Simulation summary

CCHC(C)CHC(ads) on Ru(101̄1) by rev-vdW-DF2 -> shortest C–Ru bond length between adsorbate and surface 2.00 Å, longest C–C bond in the adsorbed species 1.50 Å, C–H bond length in the adsorbate 1.10 Å